Computed values

[r2SCAN+D3(BJ)] 3R-MoSSe (space group R3m), sheet, 3 layers: average nearest-neighbour interatomic distance = 2.446 angstrom, thickness t measured between outermost atomic centres = 15.92 angstrom, average spacing between adjacent layers = 6.357 angstrom
[PET-MAD-S 1.6 (machine-learned potential)] YSc2GaN4 (space group P1): volume per atom = 11.8 Å³/atom